Compound	Case	Functional	Remark	Result
Ge (Fd-3m) with N on 3.12% of the Ge sites (1.4×10²¹ cm⁻³)	periodic array of neutral dopants, at the undoped r2SCAN lattice, no spin-orbit coupling, conduction band edge taken at L	r2SCAN	not checked against measurements	undoped-host Γ-valley offset E_Γ − E_c -0.061 eV; energy of the conduction-band valley 0.81 of the way from the zone centre to X in the undoped crystal, measured from the conduction-band edge 0.346 eV
bulk Ge (Fd-3m) containing Al_Ge defects at a site fraction of 0.781% (3.4×10²⁰ cm⁻³)	non-SOC calculation, ordered array of neutral impurities, host at its undoped r2SCAN lattice constants, conduction band edge defined at L	TASK on r2SCAN geometries	not checked against measurements	undoped-host Γ-valley offset E_Γ − E_c -0.077 eV; conduction valley shift (E_Γ − E_c)_doped − (E_Γ − E_c)_undoped 0.011 eV; energy of the conduction-band valley 0.81 of the way from the zone centre to X in the undoped crystal, measured from the conduction-band edge 0.439 eV; energy shift upon doping of the conduction valley at 0.81 of the Γ–X distance, measured from the band edge -0.010 eV
Ge (Fd-3m) with P on 0.781% of the Ge sites (3.4×10²⁰ cm⁻³)	periodic array of neutral dopants, at the undoped r2SCAN lattice, no spin-orbit coupling, conduction band edge taken at L	r2SCAN	not checked against measurements	undoped-host Γ-valley offset E_Γ − E_c -0.062 eV; conduction valley shift (E_Γ − E_c)_doped − (E_Γ − E_c)_undoped -0.016 eV; energy of the conduction-band valley 0.81 of the way from the zone centre to X in the undoped crystal, measured from the conduction-band edge 0.346 eV; energy shift upon doping of the conduction valley at 0.81 of the Γ–X distance, measured from the band edge 0.006 eV
bulk Ge (Fd-3m) containing In_Ge defects at a site fraction of 1.56% (6.8×10²⁰ cm⁻³)	non-SOC calculation, ordered array of neutral impurities, host at its undoped r2SCAN lattice constants, conduction band edge defined at L	r2SCAN	not checked against measurements	undoped-host Γ-valley offset E_Γ − E_c -0.062 eV; conduction valley shift (E_Γ − E_c)_doped − (E_Γ − E_c)_undoped 0.011 eV; energy of the conduction-band valley 0.81 of the way from the zone centre to X in the undoped crystal, measured from the conduction-band edge 0.346 eV; energy shift upon doping of the conduction valley at 0.81 of the Γ–X distance, measured from the band edge -0.009 eV
Ge (Fd-3m) with Ga on 1.56% of the Ge sites (6.8×10²⁰ cm⁻³)	periodic array of neutral dopants, at the undoped r2SCAN lattice, no spin-orbit coupling, conduction band edge taken at L	LAK on r2SCAN geometries	not checked against measurements	undoped-host Γ-valley offset E_Γ − E_c 0.032 eV; conduction valley shift (E_Γ − E_c)_doped − (E_Γ − E_c)_undoped 0.014 eV; energy of the conduction-band valley 0.81 of the way from the zone centre to X in the undoped crystal, measured from the conduction-band edge 0.301 eV; energy shift upon doping of the conduction valley at 0.81 of the Γ–X distance, measured from the band edge -0.007 eV